DFT results

* anatase cell of 16 TiO₂ units with 1 Y and 1 Sb occupying Ti positions, relaxed to zero stress, lowest-energy configuration sampled: PBEsol (remark: the same calculation in r2SCAN+rVV10 missed its lab check; the rutile cell can't hold a distortion that may lower it; these methods wrongly put other TiO2 phases below rutile) total-energy difference (this phase minus rutile) -39.0 meV per formula unit